Compound	Space group	Functional	Result
Tl₆WO₁₂	R3̄	HSE06	n-type Fermi surface complexity factor Nv*K* from HSE06 1; me* (HSE06, lightest direction) 0.19 m_e; HSE06 electron effective mass along the heaviest direction 0.20 m_e; HSE06 minimum direct CB1–CB2 splitting near the CBM 2.73 eV; assured electron Fermi-surface complexity factor Nv*K* at the HSE06 level 1; assured DOS mass md* for electrons from HSE06 0.19 m_e
thortveitite-type Cd2As2O7	C2/m	HSE06	n-type Fermi surface complexity factor Nv*K* from HSE06 1; me* (HSE06, lightest direction) 0.31 m_e; HSE06 electron effective mass along the heaviest direction 0.33 m_e; assured electron Fermi-surface complexity factor Nv*K* at the HSE06 level 1; assured DOS mass md* for electrons from HSE06 0.32 m_e; smallest vertical energy difference, up to 5 eV, between the electron band and the next band near the conduction band edge in HSE06 4.47 eV
clinopyroxene MgGeO₃	-	HSE06	n-type Fermi surface complexity factor Nv*K* from HSE06 1; me* (HSE06, lightest direction) 0.37 m_e; HSE06 electron effective mass along the heaviest direction 0.41 m_e; HSE06 minimum direct CB1–CB2 splitting near the CBM 2.27 eV; assured electron Fermi-surface complexity factor Nv*K* at the HSE06 level 1; assured DOS mass md* for electrons from HSE06 0.38 m_e
Lu₃SbO₇	Cmcm	HSE06	n-type Fermi surface complexity factor Nv*K* from HSE06 1; me* (HSE06, lightest direction) 0.44 m_e; HSE06 electron effective mass along the heaviest direction 0.47 m_e; HSE06 minimum direct CB1–CB2 splitting near the CBM 1.79 eV; assured electron Fermi-surface complexity factor Nv*K* at the HSE06 level 1; assured DOS mass md* for electrons from HSE06 0.44 m_e